Computed values

Within HSE06 on r2SCAN geometries, a Zn atom (bonded to 4 O at 1.88 to 2.43 Å) in low-density a-InGaZnO4 model with ρ = 5.24 g·cm⁻³ (pristine, quenched model 3) (remark: such values missed their lab check; a learned potential made the glass) is found to have a zinc-67 quadrupolar coupling C_Q of 42.2 MHz.